Simulation summary

crystal, space group, case, functional, result
monoclinic NaNi3O6, C2/m, -, r²SCAN+U, crystallographic density D_x 4.21 g/cc
C3N3Cl3, C2/c, -, r²SCAN+rVV10, total magnetic moment per atom 0.00 μB/atom
tetragonal Rb3Zn2Ga2F13, I4/mmm, non-spin-polarized, r2SCAN meta-GGA, average volume per atom 12.9 Å3/atom
monoclinic Ca2CoFeO6, P21/c, -, r²SCAN+U, crystallographic density D_x 4.55 g/cc; total DOS at the Fermi energy 0.02 per eV per atom
KTlCl4, I-4, -, r²SCAN+rVV10, crystallographic density D_x 3.58 g/cc; atomization energy per atom 2.79 eV atom⁻¹
trigonal KLiMg2H6, P312, -, HSE06 hybrid DFT, total magnetic moment per atom 0.00 μB/atom
trigonal TlInZr2Te4, P-3m1, -, r2SCAN meta-GGA, bulk modulus B_0 37 GPa
Ba2SrV2O8, C2/m, -, r2SCAN meta-GGA, average volume per atom 18.4 Å3/atom
monoclinic Bi2Be2O5, C2, -, HSE06 hybrid DFT, calculated minimum direct band gap 2.44 eV
NaLaS2, P63/mmc, -, r²SCAN+rVV10, crystallographic density D_x 3.64 g/cc; E_compound − E_competing phases 35 meV atom⁻¹; atomization energy per atom 4.98 eV atom⁻¹
orthorhombic MnPt3O6, Cmmm, -, r2SCAN meta-GGA, maximum on-site magnetic moment 4.21 μB; magnetic polarization J 0.00 T; energy advantage of parallel spin alignment over the best alternative arrangement -21 meV per magnetic atom
cubic MgSiF6, Fm-3m, -, a fit to the RPA's screening (on r²SCAN's bands), range-separation parameter 1.50 Å⁻¹
rhombohedral Ca3Sc5N7, R3m, -, r2SCAN meta-GGA, crystallographic density D_x 3.63 g/cc; E_compound − E_competing phases 150 meV atom⁻¹; atomization energy per atom 5.61 eV atom⁻¹
tetragonal Co2IrPd2, I4/mmm, -, r2SCAN meta-GGA, calculated energy gap 0.00 eV
monoclinic Mn3V2SbO12, Cc, -, r²SCAN+U, current spin polarization P (maximized over direction) 0.0 %; maximum altermagnetic splitting ΔE_max 0.00 eV; avg. altermagnetic splitting ΔE_avg 0.000 eV; stabilization energy of the best altermagnetic state over the best non-altermagnetic state -18.8 meV per magnetic atom
hexagonal NdCuSi, P-6m2, -, r2SCAN meta-GGA, crystallographic density D_x 6.40 g/cc; E_compound − E_competing phases 17 meV atom⁻¹; total DOS at the Fermi energy 0.49 per eV per atom